{"compound": "Ni₁₂Lu₂P₇", "space_group": "P6̄", "system": "ε_biax = +1.5% in the (0001) plane", "method": "PET-OMAD-S (machine-learned potential)", "volume per atom [Å^3/atom]": 12}